| Compound | Space group | Case | Functional | Remark | Result |
|---|---|---|---|---|---|
| CaScS2 | P4/mmm | on the lattice of CaYS2 | DFT (PBEsol) | - | theoretical bandgap energy 0.00 eV |
| Sc2PSe | P4/mmm | - | DFT (LDA) | - | bulk modulus K 107 GPa |
| Ca2Rh3Sb | R-3m | on the lattice of Ca2Rh3As | DFT (r2SCAN) | - | room-temperature resistivity 28.4 μΩ-cm |
| SbAlB2P4 | Pm | - | DFT (r2SCAN) | - | average volume per atom 16.7 Å³ per atom |
| Al2RuCu | Fm-3m | on the lattice of Ti2RuCu | hybrid DFT (HSE06) | without LO-TO splitting | highest-frequency Γ mode without LO–TO splitting 275 cm⁻¹ |
| Mg2TiAl | F222 | - | DFT (r2SCAN) | - | theoretical density 2.673 g/cc; average nearest-neighbor distance 2.980 angstrom; average distance from Ti to its 12 nearest neighbors 3.005 angstrom; average distance from Mg to its 12 nearest neighbors 3.005 angstrom |
| Sc2SiO2 | I4/mmm | - | MACE-MPA-0 (machine-learned potential) | - | average volume per atom 15.9 Å³ per atom |
| Ba2Ru | P6_3mc | - | DFT (r2SCAN) | - | theoretical density 5.650 g/cc; average nearest-neighbor distance 3.011 angstrom; cell length a 4.753 angstrom; average distance from the Ru site to its 6 nearest neighbors 3.072 angstrom |
| SrRhZn | P-6m2 | - | DFT (r2SCAN) | - | room-temperature resistivity 8.3 μΩ-cm |
| Mg5Pd | P-62m | - | DFT (r2SCAN) | - | average volume per atom 19.4 Å³ per atom |
| MgCd3Hg2S6 | P3m1 | - | B3LYP | - | theoretical bandgap energy 1.50 eV |
| TaVW2 | P2/m | on the lattice of TaNbW2 | DFT (PBEsol) | - | density of states within about 0.2 eV of the Fermi energy 0.964 states/eV per atom; average Fermi velocity 4.230 10⁵ m/s; intraband plasma frequency ωp (isotropic average) 6.720 eV; orientation-averaged ρλ product 6.708 10⁻¹⁶ Ω m² |
| HfSiC2 | Pmc2_1 | - | SevenNet-0 (machine-learned potential) | without LO-TO splitting | highest-frequency Γ mode without LO–TO splitting 770 cm⁻¹ |
| HfFeIrIn | F-43m | - | HISS | - | average volume per atom 15.9 Å³ per atom |
| Pt2S3Se | Pm | - | r2SCAN+rVV10 | without LO-TO splitting | highest-frequency Γ mode without LO–TO splitting 344 cm⁻¹ |
| TiNbMoPt | F-43m | on the lattice of TiNbMoCo | hybrid DFT (HSE06) | - | theoretical bandgap energy 0.00 eV |
| Hf3TiGe2 | Fmm2 | - | hybrid DFT (HSE06) | - | average volume per atom 18.6 Å³ per atom |
| Ca2Ag3In | Cm | - | hybrid DFT (HSE06) | - | density of states within about 0.4 eV of the Fermi energy 0.434 states/eV per atom |
| CoPdCu2N | P4/mmm | -3% biaxial strain in the (001) plane | r2SCAN+SOC | - | magnetization M 0.35 μ_B/atom |
| In5Sn | C2/m | - | hybrid DFT (HSE06) | - | heat of formation 0.02 eV per atom |
| Sc6As3TeSe2 | C2/m | - | HSE03 | - | average volume per atom 21.2 Å³ per atom |
| GaAl2As3 | P3m1 | -2% biaxial strain in the (10-10) plane | TASK | - | theoretical bandgap energy 2.18 eV |
| MgZn2S2Se | Imm2 | - | DFT (PBEsol) | without LO-TO splitting | highest-frequency Γ mode without LO–TO splitting 364 cm⁻¹ |
| FrYTe2 | P63/mmc | - | DFT (LDA) | without LO-TO splitting | highest-frequency Γ mode without LO–TO splitting 191 cm⁻¹ |